Calculated properties

At the transition-state theory on RPBE//r²SCAN+rVV10 level, the ligand transfer F* + SiCl3(CH3) → Cl* + SiFCl2(CH3), which hands Cl to a top Si atom (originally bonded to 3 O and 1 F) on α-cristobalite SiO<sub>2</sub>(101) with an F coverage of 4.9 nm⁻² (surface area of 1.63 nm² per cell) (remark: r2SCAN+rVV10 missed its lab check on barriers) shows a log10 of the rate per vacant site in s⁻¹ for barrier crossing from the gas phase, 1 Torr and 150 °C of -29.9, a log10 of the rate per vacant site in s⁻¹ for barrier crossing from the gas phase, 1 Torr and 250 °C of -24.1 and a log10 of the rate per vacant site in s⁻¹ for barrier crossing from the gas phase, 1 Torr and 350 °C of -20.1.

According to transition-state theory on HSE06-D3(BJ)//r²SCAN+rVV10 with a ωB97M-V cluster correction, the etch step (*Si)Si(OH)3 + H2O(g) → *SiH + Si(OH)4(g) (H2O breaking the last Si-Si back bond; once the site has reacted with 2 H2O) on H-covered Si(111) with one adatom bound to each topmost Si (simulation cell of 1.15 nm²) (remark: r2SCAN+rVV10 missed its lab check on barriers) has a base-10 logarithm of the reaction rate in s⁻¹ per unoccupied site, starting from the gaseous reactant at 1 Torr and 25 °C of -15.6, a base-10 logarithm of the reaction rate in s⁻¹ per unoccupied site, starting from the gaseous reactant at 1 Torr and 250 °C of -8.4, a base-10 logarithm of the reaction rate in s⁻¹ per unoccupied site, starting from the gaseous reactant at 1 Torr and 600 °C of -4.5, a log10 of the rate constant in s⁻¹ for passage from the adsorbed state through the TS at 25 °C of -12.0, a log10 of the rate constant in s⁻¹ for passage from the adsorbed state through the TS at 250 °C of -2.0 and a log10 of the rate constant in s⁻¹ for passage from the adsorbed state through the TS at 600 °C of 3.3.

At the transition-state theory on rev-vdW-DF2//r²SCAN+rVV10 level, the reaction SiH4(g) → SiH3* + H* (dissociative adsorption) at the two atoms of one dimer (bare Si and bare Si) on clean silicon-terminated germanium (001) surface, 2×1 (A = 2.56 nm² per surface cell) (remark: r2SCAN+rVV10 missed its lab check on barriers) shows a log₁₀ of the rate of crossing the barrier from the gas, per free site, in s⁻¹, at p = 1 Torr and T = 300 °C of 2.5, a log₁₀ of the rate of crossing the barrier from the gas, per free site, in s⁻¹, at p = 1 Torr and T = 400 °C of 2.6, a log₁₀ of the rate of crossing the barrier from the gas, per free site, in s⁻¹, at p = 1 Torr and T = 500 °C of 2.6, a common logarithm of the rate constant in s⁻¹ for the adsorbed reactant to cross the barrier at 300 °C of 9.7, a common logarithm of the rate constant in s⁻¹ for the adsorbed reactant to cross the barrier at 400 °C of 10.0 and a common logarithm of the rate constant in s⁻¹ for the adsorbed reactant to cross the barrier at 500 °C of 10.3.